First-principles data

r²SCAN+rVV10 run on N2H4 adsorbed on TiN(111), with a full layer of O in the places of the next N, and H on one O in three, coverage 1.08 per nm², intact (remark: an idealized termination; at best metastable, as a reacted form is lower in r2SCAN+rVV10) finished: net Bader charge on the adsorbate = 0.11 e, work function change on adsorption = -0.39 eV